Calculated properties

CsK3Au2P2 [Pm, monoclinic] by GGA-PBEsol (remark: without LO-TO splitting) -> highest zone-center phonon 316 cm-1
Be3ZnTe4 [P-43m, cubic] by GGA-PBEsol -> mean lattice thermal conductivity at 300 K 27.41 W/(m K), mean lattice thermal conductivity at 300 K with a single isotope of each element 31.74 W/(m K)
ZrPtCu2 [P4/mmm, tetragonal] by OFR2 (remark: doubtful) -> mean Fermi velocity 2.726 10⁵ m/s
LaGdGa2Al6 [Amm2, orthorhombic] by GGA-PBEsol -> energy of mixing from LaGaAl3 and GdGaAl3 in the I4mm structure 3.144 meV/atom, Poisson's ratio (Hill average) 0.338, longitudinal speed of sound in a polycrystal 4.770 km/s, transverse speed of sound in a polycrystal 2.362 km/s, elastic Debye temperature 292.1 K
ZrSnS4 [P3m1, trigonal], 1 + 1 superlattice by r2SCAN+D3(BJ) -> highest zone-centre vibration of the computed cell 360.9 cm⁻¹
CsRbBi2S4 [C2] by GGA-PBEsol -> volume 35 Å³/atom
MgTl2SeSTe2 [P1, triclinic] by r2SCAN+SOC -> formation energy -0.5 eV/atom
CuPdAs [P4/nmm, tetragonal] by HSE (remark: without LO-TO splitting) -> highest zone-center phonon 196 cm-1
Zn5Hg2S6Se [Imm2, orthorhombic] by HSE -> density 5.391 g/cm³, mean distance to the nearest neighbour 2.409 Å, lattice constant a 3.937 Å, lattice constant b 3.949 Å, lattice constant c 39.60 Å, mean distance from the Zn site to its 4 nearest neighbours 2.375 Å
dehydroxylated pyrophyllite (Al2Si4O11) [P-1], +1.5% biaxial strain in the (001) plane by HSE06+D3(BJ) -> lowest optical phonon at the zone centre (negative if imaginary) 93.02 cm⁻¹
BaSr2ZnSi2O8 [P-3m1, trigonal] by PET-OMat-S+D3(BJ) (machine-learned potential) -> volume 13 Å³/atom
VSe2 [R-3m, rhombohedral], on the lattice of TaSe2 by rVV10 -> density of states within about 0.2 eV of the Fermi level 0.616 states/eV per atom, mean Fermi velocity 1.403 10⁵ m/s, spin polarisation near the Fermi level 71.03 %, largest spin moment on one atom 1.160 μB
SrCaPtAu [F-43m] by GGA-PBEsol -> density of states within about 0.2 eV of the Fermi level 0.483 states/eV per atom, mean Fermi velocity 6.855 10⁵ m/s, shear modulus (Hill average) 23.09 GPa, Young's modulus (Hill average) 61.42 GPa, elastic constant C11 90.29 GPa, elastic constant C12 45.27 GPa
Pb3MgGeTe5 [R3m, rhombohedral], on the lattice of Pb3MgSnTe5 by GGA-PBEsol (remark: without LO-TO splitting) -> highest zone-center phonon 195 cm-1
In4Al2P3Sb3 [P3m1, trigonal], +1.6% uniaxial strain along [11-20] by MACE-MPA-0 (machine-learned potential) -> energy relative to the unstrained cell 1.413 meV/atom, uniaxial stress, positive in tension 0.970 GPa
LaZn3Si [I4mm, tetragonal] by HSE -> computed band gap 0.0 eV
BaSb2O6 [P4/mmm, tetragonal] by HSE (remark: without LO-TO splitting) -> highest zone-center phonon 943 cm-1
HfNb2Mo5 [I4/mmm] by r²SCAN -> density 10.51 g/cm³, mean distance to the nearest neighbour 2.787 Å, lattice constant a 6.439 Å, lattice constant c 6.433 Å, mean distance from the Hf site to its 8 nearest neighbours 2.787 Å
InGaAl2Sb4 [P-4m2, tetragonal], at 2 GPa by GGA-PBEsol -> computed smallest direct gap 0.608 eV
LiCa2PO [P4/mmm, tetragonal] by HSE -> computed smallest direct gap 1.251 eV
Hf2Ti2O [P-3m1, trigonal] by GGA-PBEsol -> volume 16 Å³/atom
L12 Fe3Pt [Pm-3m], +3% biaxial strain in the (111) plane by SCAN -> density of states within about 0.2 eV of the Fermi level 0.633 states/eV per atom, mean Fermi velocity 3.832 10⁵ m/s, spin polarisation near the Fermi level -63.98 %, largest spin moment on one atom 3.057 μB [lab value: unstrained Fe3Pt (ordered fcc, Pm-3m): ordered moment 2.7 μB (for Fe)]
Ca3PbS4 [P4/mmm, tetragonal], at 8 GPa by r²SCAN (remark: doubtful) -> static dielectric constant 17
Au2AgZn [Fm-3m, cubic], at 16 GPa by GGA-PBEsol (remark: without LO-TO splitting) -> highest zone-center phonon 198 cm-1